Computed values

Task: estimate the DFT-HSE06 result for an N vacancy with added H near the interface of SiO2 on the polar faces of GaN (5.9 Å into the GaN from interface 2, the N face, (000-1), of GaN against SiO2) (remark: one site in one model; not checked against measurements).
Answer: dissociation energy to interstitial H 4.8 Å inside the GaN, Fermi level at the bottom of the GaN conduction band 1.65 eV